Cs<sub>2</sub>MgF<sub>4</sub> [I4/mmm, #139] was studied in EOM-CCSD, where its mean F-center absorption energy (EOM-CCSD) equals 3.28 eV, its F-centre transition energy (lowest band component, EOM-CCSD) equals 3.06 eV and its F-band splitting from EOM-CCSD equals 0.33 eV.
KNa<sub>2</sub>Mg<sub>2</sub>F<sub>7</sub> [I4/mmm, #139] was studied in EOM-CCSD, where its mean F-center absorption energy (EOM-CCSD) equals 3.99 eV, its F-centre transition energy (lowest band component, EOM-CCSD) equals 3.66 eV and its F-band splitting from EOM-CCSD equals 0.99 eV.
cubic CaF<sub>2</sub> was studied in EOM-CCSD, where its mean F-center absorption energy (EOM-CCSD) equals 3.83 eV, its F-centre transition energy (lowest band component, EOM-CCSD) equals 3.83 eV and its F-band splitting from EOM-CCSD equals 0.00 eV.
NaLiO [P4/nmm, #129] was studied in EOM-CCSD, where its mean F-center absorption energy (EOM-CCSD) equals 4.44 eV, its F-centre transition energy (lowest band component, EOM-CCSD) equals 4.15 eV and its F-band splitting from EOM-CCSD equals 0.43 eV.